crystal, symmetry, method, electron effective mass [electron masses]
monoclinic Cu₂TiS₃, Cc, r²SCAN, 1.60
monoclinic KTbP₂O₇·2H₂O, P2₁/c, r²SCAN, 0.56
monoclinic ZnN₄H₈Cl₂, C2/m, r2SCAN+rVV10, 0.67
monoclinic ordered MnBr₁.₅Cl₀.₅, C2/m, r2SCAN+U+rVV10, 1.80
trigonal Ba₃SnNb₂O₉, P3̄m1, r²SCAN, 2.50
Rb2CaEuP2, P-4m2, r2SCAN+rVV10, 0.46
LaPuNI2Br, C2/m, r2SCAN+rVV10, 42.00
monoclinic Ba₂Cu(OH)₆, P2₁/c, r²SCAN, 28.00
cubic Ag₆MgBr₈, Fm3̄m, r2SCAN+rVV10, 0.24
monoclinic HgNiGe₂O₆, C2/c, r2SCAN+U, 0.34
C14H16MgN2O12, P-1, r2SCAN+rVV10, 30.00
TiF3, Cmmm, r2SCAN+U, 2.00